According to DD-PBE0 on HSE06 geometries, the Ir interstitial (Ir_i) in alpha-Al2O3 (charge -2, spin 1/2, about C1 symmetry, nucleus: Ir with 4 Al at 2.21 to 2.53 Å and 4 O at 2.28 to 2.51 Å, part of the defect and with the most spin) (remark: transition-metal guests' couplings missed their lab check; a lower, rearranged state exists; much of the isotropic part may be the PAW potential's error; the PAW potential made test molecules' isotropic parts too large; the orbital term is left out, and may be large; the isotropic part lacks core polarization) has an isotropic hyperfine constant a_iso of iridium-193 of 514 MHz.
According to PBEsol on HSE06 geometries, Ir on the Ga site (Ir_Ga) in GaAs (charge 0, spin 1, about Cs symmetry, nucleus: Ir with 4 As at 2.38 to 2.41 Å, part of the defect and with the most spin) (remark: transition-metal guests' couplings missed their lab check; the ground state is unsure; much of the isotropic part may be the PAW potential's error; the PAW potential made test molecules' isotropic parts too large; the orbital term is left out, and may be large; the isotropic part lacks core polarization) has an isotropic hyperfine constant a_iso of iridium-193 of -12.1 MHz.
According to HSE, Ir on the Zr site (Ir_Zr) in monoclinic ZrO2 (charge +2, spin 3/2, about C1 symmetry, nucleus: Ir with 6 O at 1.87 to 2.01 Å, part of the defect and with the most spin) (remark: transition-metal guests' couplings missed their lab check; much of the isotropic part may be the PAW potential's error; the PAW potential made test molecules' isotropic parts too large; the orbital term is left out, and may be large; the isotropic part lacks core polarization; in a test radical the isotropic part was over 25% off the all-electron value) has an isotropic hyperfine constant a_iso of iridium-193 of -71.9 MHz.